{"formula": "CuO14S2Sc2Te2", "sg": "#2", "xc": "DFT-PBEsol", "remark": "doubtful: a reported test of magnetic order or of stability may not show what is said of it", "electron effective mass [electron masses]": 3.03}
{"formula": "ordered In0.2Al0.8P0.2Sb0.8", "sg": "#82", "xc": "DFT-r2SCAN", "electron effective mass [electron masses]": 0.31}
{"formula": "CsLiAg2Br4", "sg": "I222", "xc": "DFT-PBEsol", "electron effective mass [electron masses]": 0.49}
{"formula": "I6LuSb", "sg": "#5", "xc": "DFT (LDA)", "electron effective mass [electron masses]": 1.32}
{"formula": "As2Se3", "sg": "P-3m1", "case": "sheet, 2 layers", "xc": "HSE06+D3", "electron effective mass [electron masses]": 0.11}
{"formula": "Cs4CuRbSb2", "sg": "#166", "xc": "DFT-PBEsol", "electron effective mass [electron masses]": 0.20}
{"formula": "AsBrS", "sg": "#11", "xc": "r2SCAN+D3(BJ)", "remark": "doubtful", "electron effective mass [electron masses]": 0.39}
{"formula": "CsH6KPd", "sg": "#216", "xc": "LAK", "electron effective mass [electron masses]": 0.75}
{"formula": "Hf2S10SnZr2", "sg": "#12", "case": "2D sheet, thickness 1 layer", "xc": "DFT (LDA)", "electron effective mass [electron masses]": 0.41}
{"formula": "ordered Sn0.5Si0.5STe", "sg": "#4", "xc": "rev-vdW-DF2", "electron effective mass [electron masses]": 1.41}
{"formula": "Ba3Sr2Nb4O15", "sg": "P3m1", "xc": "DFT-r2SCAN", "electron effective mass [electron masses]": 0.95}
{"formula": "AtFRa", "sg": "#129", "xc": "DFT-PBEsol", "electron effective mass [electron masses]": 0.19}
{"formula": "Sr2FeNbO6", "sg": "P21/c", "xc": "HISS", "remark": "not the ground state", "electron effective mass [electron masses]": 0.69}
{"formula": "PbS2SeSn2", "sg": "#36", "xc": "DFT (LDA)", "electron effective mass [electron masses]": 0.34}
{"formula": "B3 magnesium selenide", "xc": "DFT-r2SCAN", "electron effective mass [electron masses]": 0.21}
{"formula": "H3I6Sc2Y", "sg": "#8", "xc": "r2SCAN+D3(BJ)", "remark": "doubtful", "electron effective mass [electron masses]": 1.38}
{"formula": "Br6CaIn2Pb", "sg": "#146", "xc": "mBEEF", "electron effective mass [electron masses]": 1.24}
{"formula": "ZnPS3", "sg": "P-1", "xc": "r2SCAN+D3(BJ)", "electron effective mass [electron masses]": 0.73}
{"formula": "Hf3ZrCl8", "sg": "Cm", "xc": "r2SCAN+D3(BJ)", "remark": "doubtful", "electron effective mass [electron masses]": 0.63}
{"formula": "Na3Sr3AsPSb", "sg": "P-6", "xc": "DFT-HSE06", "electron effective mass [electron masses]": 0.17}
{"formula": "BaSn2Te3", "sg": "#164", "xc": "DFT-r2SCAN", "electron effective mass [electron masses]": 0.20}
{"formula": "ordered GaSe0.5S0.5", "sg": "#6", "xc": "r2SCAN+D3(BJ)", "remark": "doubtful", "electron effective mass [electron masses]": 0.40}
{"formula": "PdPtS4", "sg": "#12", "xc": "TPSS", "remark": "doubtful", "electron effective mass [electron masses]": 0.54}
{"formula": "ordered Bi2S2.5Se0.5", "sg": "#12", "xc": "SCAN", "remark": "doubtful", "electron effective mass [electron masses]": 0.18}
{"formula": "As2BeMgP2Si2", "sg": "#5", "xc": "r2SCAN-L", "electron effective mass [electron masses]": 0.39}
{"formula": "KNbO3", "sg": "Amm2", "xc": "HSEsol", "electron effective mass [electron masses]": 0.52}
{"formula": "AsMgP", "sg": "#33", "xc": "DFT-r2SCAN", "electron effective mass [electron masses]": 0.49}
{"formula": "diindium pentatelluride", "sg": "#12", "xc": "r2SCAN+D3(BJ)", "electron effective mass [electron masses]": 0.31}
{"formula": "zinc aluminate", "sg": "#63", "xc": "DFT (LDA)", "electron effective mass [electron masses]": 0.33}
{"formula": "F8Ge2Zr", "sg": "#12", "xc": "vdW-DF2", "remark": "doubtful: it relaxed to a cell whose proportions differ from the given one's by over 8%", "electron effective mass [electron masses]": 1.15}
{"formula": "ordered Mg2Al1.5Ga0.5S5", "sg": "#8", "xc": "rev-vdW-DF2", "electron effective mass [electron masses]": 0.32}
{"formula": "Ag2GeHgS3Te", "sg": "#8", "xc": "HISS", "electron effective mass [electron masses]": 0.15}